PBEsol on HSE06 geometries run on GaN, defect pair of magnesium on the gallium site and manganese on the gallium site (Mg(Ga)–Mn(Ga)), charge 0, spin 3/2, about Cs symmetry, nucleus: Ga with 4 N at 1.94 to 1.98 Å, 3.17 Å from the atom with the most spin, mean of 2 alike finished: ⁶⁹Ga quadrupole coupling constant = 9.06 MHz, Voronoi atomic spin population ρ = 0.008 electrons
ωB97M-V/SMD//B3LYP-D4 run on second intermediate in the aqueous cleavage of the Ge-O bond of Ge(OH)F2-OSiH3 (a cluster model of SiGe's oxide) by HF, 3 further explicit waters, etchant at 1 mol/L, associative path; at this point: adduct finished: Wiberg bond order (WBO) of the germanium–oxygen bond to the leaving group = 0.64, central Ge atomic charge (IAO) = 1.83 e, IAO charge q(O) of the leaving atom = -1.00 e
PBEsol on r2SCAN+rVV10 geometries run on vacuum-separated Hf0.5Zr0.5O2 (100) slab containing 6 cation planes and constructed from the nonpolar orthorhombic structure (space group Pbcn), indices based on a 4.9 × 5.7 × 5.2 Å unit cell, alternating Hf/Zr layers, 1 NH substituted for O per 30 Å² on each side (remark: not checked against measurements; the bare film is only metastable; it may have no barrier to the lower form; only metastable) finished: ΔE per O → NH substitution vs. the bare slab (NH3 in, H2O out, negative if favorable) = 1.047 eV
TASK run on Al vacancy near the interface of SiO2 on the polar faces of Al0.25Ga0.75N, site 3.1 Å inside Al0.25Ga0.75N from interface 1, where the metal face (0001) of Al0.25Ga0.75N meets SiO2, with 4 N nearest neighbours (remark: one site in one model; a metastable level in HSE06; the defect moves or rebonds away from this site; not converged with the cell's size; the same calculation in HSE06 missed its lab check) finished: (+3/+2) charge transition level above the VBM of Al0.25Ga0.75N = 0.81 eV